Computed values

| crystal | method | r(Mo···C) of the scissile bond in the transition structure [Å] | r(C···H) of the newly forming bond in the transition structure [Å] | ν$_{imag}$ of the transition state (magnitude, slab frozen) [cm^-1] | net atomic Bader charges summed over the adsorbate in the transition state [e] | ZPE correction to the forward barrier [eV] |
|---|---|---|---|---|---|---|
| reaction Mo(C$_{2}$H$_{5}$)F$_{4}$* + H* → MoF$_{4}$* + C$_{2}$H$_{6}$* on the Mo(110) surface | rev-vdW-DF2 | 2.29 | 1.47 | 876 | -1.50 | 0.04 |